When the point defect Mn_Hf in m-HfO2 (charge +1, spin 2, about C1 symmetry, nucleus: Hf with 7 O at 2.04 to 2.22 Å, 3.1 Å from the atom with the most spin) is calculated with PBEsol on HSE06 geometries (remark: hardly checked against measurements for such a metal; the ground state is unsure; the isotropic part lacks core polarization), the A_iso(¹⁷⁷Hf) is 7.21 MHz and the b(¹⁷⁷Hf) in A∥ = a + 2b is 0.50 MHz.